DFT results

Ge (Fd-3m) with B on 1.85% of the Ge sites (8.1×10²⁰ cm⁻³), periodic array of neutral dopants, at the undoped r2SCAN lattice, no spin-orbit coupling, conduction band edge taken at L by HSE06 on r2SCAN geometries (remark: this method missed its lab check) → rise of the absorption edge (undoped host with as many holes in rigid bands) 0.669 eV, optical effective mass (undoped host with as many holes in rigid bands) 0.296 m_e, unscreened plasma energy (undoped host with as many holes in rigid bands) 1.94 eV